Calculated properties

bare amorphous InGaZnO4 substrate, surface Zn atom (bonded to 3 O, and to N of the adsorbate; 1.5 Å below the adsorbate-free surface's top heavy atom) beside intact adsorbed Hf(NMe2)4, coverage 0.86 per nm²
functional: PBEsol ΔSCF on r2SCAN+rVV10 geometries
remark: its lab check passed, but had no case like this; one small patch, and a learned potential made the glass; partly dissociated, with a bond stretched by over 18%
Zn 2p3/2 core-level shift with respect to the substrate line: 0.29 eV

ZnO(0001) (wurtzite, hydroxylated, 5.6 bridging OH/nm²), surface Zn atom (bonded to 5 O; 1.2 Å below the adsorbate-free surface's top heavy atom; one of 2 alike) beside the adsorbed product of the step OH* + EtSH → SEt* + H2O, coverage 0.92 per nm²
functional: PBEsol ΔSCF on r2SCAN+rVV10 geometries
remark: its lab check passed, but had no case like this; the slab has an unscreened polarization field; the slab's own field lowers the top's lines by roughly 0.2 eV against the substrate's; the product may have lower forms
Zn 2p3/2 core-level shift with respect to the substrate line: 0.09 eV